α-cristobalite SiO2(101) with 4.9 single silanols per nm², reaction O-Fe(acac)2* + H2O → O-Fe(OH)(acac)* + Hacac (co-reactant's ligand exchange; following O-H* + Fe(acac)3 → O-Fe(acac)2* + Hacac; the grafted Fe is bonded to one O of the surface), 1.63 nm² cell by r²SCAN+rVV10 -> R(Fe-O) in the transition-state geometry, longer of the two bonds broken 2.20 angstrom, lower bound on ν‡ (imaginary mode, absolute value) 647 cm⁻¹